Calculated properties

Q: What does r2SCAN give for an Ag interstitial in β-Si₃N₄ (N↑ − N↓ equivalent to 0 μB at q = +1 and 1 μB at q = 0) (remark: such energies were too low in their lab check)?
A: The Eem for electron capture at q = +1 (vertical, if radiative) is 0.41 eV, the vertical absorption energy for exciting an electron from the defect at charge 0 to the conduction band is 2.05 eV, the vertical emission energy for recombination of a valence band hole with the defect in charge state 0 is 2.94 eV and the vertical valence-band-to-defect transition energy, initial charge +1 is 4.57 eV.

Q: What does HSE06 give for a complex of a H interstitial and an O interstitial in α-quartz SiO₂ (P3₂21) (spin-polarized, total moment 0 μB at charge state +1 and 1 μB at charge state 0, not the lowest-energy structure but a metastable one at charge state 0) (remark: a lower electronic state was found; such energies were too low in their lab check)?
A: The Eem for electron capture at q = +1 (vertical, if radiative) is 0.33 eV and the vertical valence-band-to-defect transition energy, initial charge +1 is 7.49 eV.

Task: estimate the HISS result for substitutional Zn on the Si site in N2 O1 Si2 (Cmc2₁) (spin-polarized, total moment 2 μB at charge state 0 and 1 μB at charge state -1, not the lowest-energy structure but a metastable one at charge state -1) (remark: such values missed their lab check).
Answer: Eem for electron capture at q = 0 (vertical, if radiative) 4.57 eV, vertical absorption energy for exciting an electron from the defect at charge -1 to the conduction band 6.70 eV, vertical emission energy for recombination of a valence band hole with the defect in charge state -1 0.73 eV and vertical valence-band-to-defect transition energy, initial charge 0 2.86 eV

Q: What does HISS give for substitutional Ru on the Zr site in m-ZrO₂ (N↑ − N↓ equivalent to 0 μB at q = -2 and 1 μB at q = -3) (remark: a lower electronic state was found; one charge is never the lowest (negative U); the host also self-traps holes; such values missed their lab check)?
A: The vertical emission energy for recombination of a valence band hole with the defect in charge state -3 is 3.24 eV.

Q: What does HISS give for a Tl substitutional in Si (N↑ − N↓ equivalent to 1 μB at q = 0 and 0 μB at q = -1) (remark: such values missed their lab check)?
A: The Eem for electron capture at q = 0 (vertical, if radiative) is 0.93 eV and the vertical valence-band-to-defect transition energy, initial charge 0 is 0.49 eV.

Q: What does HISS give for Ir on Hf's site in monoclinic HfO2 (P21/c) (net spin 3 μB at charge +2 and 2 μB at charge +1, in a metastable form at charge +1) (remark: the spin is unsure; the host also self-traps holes; such values missed their lab check)?
A: The vertical emission energy for recombination of a valence band hole with the defect in charge state +1 is 0.25 eV and the vertical valence-band-to-defect transition energy, initial charge +2 is 2.06 eV.

Task: estimate the r2SCAN result for a Hg substitutional in diamond (C) (N↑ − N↓ equivalent to 3 μB at q = +1 and 2 μB at q = 0) (remark: the spin is unsure; such energies were too low in their lab check).
Answer: Eem for electron capture at q = +1 (vertical, if radiative) 2.92 eV, vertical absorption energy for exciting an electron from the defect at charge 0 to the conduction band 3.20 eV, vertical emission energy for recombination of a valence band hole with the defect in charge state 0 1.15 eV and vertical valence-band-to-defect transition energy, initial charge +1 1.44 eV

Task: estimate the DD-r²SCAN result for P on C's site next to a vacancy of Si in 4H-SiC (P63mc) (on the hexagonal site of Si and the quasi-cubic site of C, net spin 0 μB at charge -1 and 1 μB at charge -2, in a metastable form at charge -2) (remark: the same atoms are lower as another defect; a lower electronic state was found; such values missed their lab check).
Answer: Eem for electron capture at q = -1 (vertical, if radiative) 0.29 eV, vertical absorption energy for exciting an electron from the defect at charge -2 to the conduction band 1.36 eV, vertical emission energy for recombination of a valence band hole with the defect in charge state -2 2.15 eV and vertical valence-band-to-defect transition energy, initial charge -1 3.21 eV

Q: What does HSE06 give for a Zn vacancy defect in O1 Zn1 (N↑ − N↓ equivalent to 2 μB at q = 0 and 1 μB at q = -1) (remark: such energies were too low in their lab check)?
A: The Eem for electron capture at q = 0 (vertical, if radiative) is 1.06 eV, the vertical absorption energy for exciting an electron from the defect at charge -1 to the conduction band is 2.32 eV, the vertical emission energy for recombination of a valence band hole with the defect in charge state -1 is 0.22 eV and the vertical valence-band-to-defect transition energy, initial charge 0 is 1.48 eV.

Q: What does HSE06 give for a F interstitial in Ga1 N1 (N↑ − N↓ equivalent to 1 μB at q = 0 and 0 μB at q = -1) (remark: one charge is never the lowest (negative U); such energies were too low in their lab check)?
A: The Eem for electron capture at q = 0 (vertical, if radiative) is 0.56 eV and the vertical valence-band-to-defect transition energy, initial charge 0 is 2.66 eV.

Q: What does HISS give for Bi on In's site in bixbyite In2O3 (Ia-3) (on the In site with 6 O neighbours at a mean 2.19 Å, net spin 1 μB at charge +1 and 0 μB at charge 0) (remark: the host also self-traps holes; such values missed their lab check)?
A: The vertical emission energy for recombination of a valence band hole with the defect in charge state 0 is 1.24 eV and the vertical valence-band-to-defect transition energy, initial charge +1 is 3.07 eV.

Q: What does HISS give for substitutional C on the O site in monoclinic Ga₂O₃ (on O bonded to 3 Ga at 1.87 Å on average, magnetization 1 μB per cell at charge +5 and 0 μB per cell at charge +4) (remark: it has rearranged away from the named sites; the same atoms are lower as another defect; an unsure charge correction; such values missed their lab check)?
A: The Eem for electron capture at q = +5 (vertical, if radiative) is 1.67 eV.

Q: What does HSE06 give for substitutional Ta on the Si site in zinc-blende SiGe (ordered alloy, total magnetic moment 0 μB for q = +1 and 1 μB for q = 0, metastable configuration for q = +1) (remark: such energies were too low in their lab check)?
A: The Eem for electron capture at q = +1 (vertical, if radiative) is 0.96 eV, the vertical absorption energy for exciting an electron from the defect at charge 0 to the conduction band is 1.03 eV, the vertical emission energy for recombination of a valence band hole with the defect in charge state 0 is 0.07 eV and the vertical valence-band-to-defect transition energy, initial charge +1 is 0.13 eV.

Q: What does r2SCAN give for Pd on Al's site in α-Al2O3 (R-3c) (net spin 1 μB at charge 0 and 2 μB at charge -1) (remark: such energies were too low in their lab check)?
A: The Eem for electron capture at q = 0 (vertical, if radiative) is 2.80 eV, the vertical absorption energy for exciting an electron from the defect at charge -1 to the conduction band is 5.41 eV, the vertical emission energy for recombination of a valence band hole with the defect in charge state -1 is 1.74 eV and the vertical valence-band-to-defect transition energy, initial charge 0 is 4.35 eV.

Task: estimate the HISS result for P on O's site in InGaZnO4 (P2/m) (with its cations ordered, on the O site with 2 Ga + 2 Zn neighbours at a mean 2.03 Å, net spin 1 μB at charge +2 and 0 μB at charge +1) (remark: one charge is never the lowest (negative U); such values missed their lab check).
Answer: Eem for electron capture at q = +2 (vertical, if radiative) 1.13 eV, vertical absorption energy for exciting an electron from the defect at charge +1 to the conduction band 3.31 eV, vertical emission energy for recombination of a valence band hole with the defect in charge state +1 0.73 eV and vertical valence-band-to-defect transition energy, initial charge +2 2.92 eV

Q: What does HSE06 give for Mn on Hf's site in HfZrO4 (Pc) (net spin 2 μB at charge +1 and 3 μB at charge 0) (remark: the spin is unsure; may be a broken-symmetry spin state; such energies were too low in their lab check)?
A: The Eem for electron capture at q = +1 (vertical, if radiative) is 3.59 eV.